Ba2NiTiO6 (space group R3m); DFT (r2SCAN); magnetization M: 0.00 Bohr magnetons per atom
Hf₂O₃Te (space group Pcca, orthorhombic); r2SCAN+rVV10; magnetization M: 0.00 Bohr magnetons per atom
La₃CNCl₂ (space group R3m, rhombohedral); r2SCAN+rVV10; magnetization M: 0.00 Bohr magnetons per atom
Mg₂CdTeSe₂ (space group Imm2, orthorhombic); r2SCAN+rVV10; magnetization M: 0.00 Bohr magnetons per atom
Ac₂TeSe (space group I4₁/amd, tetragonal); r2SCAN+rVV10; magnetization M: 0.00 Bohr magnetons per atom
FeSi (space group C2/m, monoclinic); DFT (r2SCAN); magnetization M: 0.73 Bohr magnetons per atom [lab value: FeSi (phase not stated): saturation moment per atom = 0.1 μB (5 K, disordered alloy, per Fe atom, magnetisation measurements)]
TaSi₂ (space group Cmcm, orthorhombic); DFT (r2SCAN); magnetization M: 0.00 Bohr magnetons per atom
Cs₂CuAsSe₄ (space group I-4, tetragonal); hybrid DFT (HSE06); magnetization M: 0.00 Bohr magnetons per atom